At the RPBE on r2SCAN geometries level, a single interstitial Zr atom in a-Hf$_{41}$Si$_{11}$N$_{48}$ (relaxed from the largest voids, site-averaged) (remark: the same calculation in r2SCAN missed its lab check; a learned potential made the glass; some hops end in hardly any well; single hops understate the barrier to diffusion) shows a single-hop diffusion barrier, easiest hop of 1.28 eV and an E$_{sol}$ at the saddle point of the easiest hop, referenced to bulk Zr of 1.44 eV.